Computed values

Ba3In9BiTe2 (I4/mmm)
functional: r²SCAN+rVV10
energy width of the hyperbolic regime: 0.09 eV
C* (CIE L*C*h): 4
L*: 90
CIE a*: 0.00
CIELAB b*: 4
lowest plasma energy ħω_p over all polarisations: 0.15 eV

ZrBi (Cmcm)
functional: r²SCAN+rVV10
energy width of the hyperbolic regime: 0.00 eV
C* (CIE L*C*h): 3
L*: 76
CIE a*: 0.00
CIELAB b*: 3
lowest plasma energy ħω_p over all polarisations: 1.91 eV

BaSrTl6 (P4/mmm)
functional: r2SCAN
energy width of the hyperbolic regime: 0.00 eV
C* (CIE L*C*h): 7
L*: 92
CIE a*: 0.00
CIELAB b*: 7
lowest plasma energy ħω_p over all polarisations: 6.14 eV

SrCaInN (Pmmn)
functional: r²SCAN+rVV10
energy width of the hyperbolic regime: 1.10 eV
C* (CIE L*C*h): 4
L*: 70
CIE a*: 4
CIELAB b*: -2
lowest plasma energy ħω_p over all polarisations: 0.51 eV

Nb4B7 (P-6m2)
functional: r2SCAN
energy width of the hyperbolic regime: 0.00 eV
C* (CIE L*C*h): 3
L*: 79
CIE a*: -2
CIELAB b*: 3
lowest plasma energy ħω_p over all polarisations: 4.41 eV

NaZnBi (P4/nmm)
functional: r²SCAN+rVV10
energy width of the hyperbolic regime: 0.09 eV
C* (CIE L*C*h): 8
L*: 76
CIE a*: -6
CIELAB b*: 5
lowest plasma energy ħω_p over all polarisations: 0.57 eV

MoSi2-type Ti2Pd (I4/mmm)
functional: r2SCAN
energy width of the hyperbolic regime: 0.00 eV
C* (CIE L*C*h): 3
L*: 82
CIE a*: 0.00
CIELAB b*: 3
lowest plasma energy ħω_p over all polarisations: 3.98 eV

NbRhB (Pnma)
functional: r2SCAN
energy width of the hyperbolic regime: 0.00 eV
C* (CIE L*C*h): 4
L*: 80
CIE a*: 0.00
CIELAB b*: 4
lowest plasma energy ħω_p over all polarisations: 3.20 eV

β′-AuZn
functional: r2SCAN
energy width of the hyperbolic regime: 0.00 eV
C* (CIE L*C*h): 2
L*: 85
CIE a*: 2
CIELAB b*: 0.00
lowest plasma energy ħω_p over all polarisations: 9.66 eV

HfCuSi2 (P4/nmm)
functional: r²SCAN+rVV10
energy width of the hyperbolic regime: 0.00 eV
C* (CIE L*C*h): 3
L*: 77
CIE a*: 1
CIELAB b*: 2
lowest plasma energy ħω_p over all polarisations: 3.73 eV

BaPd3P (P4/nmm)
functional: r2SCAN
energy width of the hyperbolic regime: 0.00 eV
C* (CIE L*C*h): 11
L*: 75
CIE a*: -3
CIELAB b*: 11
lowest plasma energy ħω_p over all polarisations: 2.96 eV

Hf2ZrN (Cmmm)
functional: r2SCAN
energy width of the hyperbolic regime: 0.00 eV
C* (CIE L*C*h): 4
L*: 78
CIE a*: 3
CIELAB b*: 3
lowest plasma energy ħω_p over all polarisations: 3.01 eV